DFT results

[MS0] monoclinic La3Ag2Al4 in C2/m: density of states N(E) averaged over approximately EF ± 0.2 eV = 0.624 states/eV per atom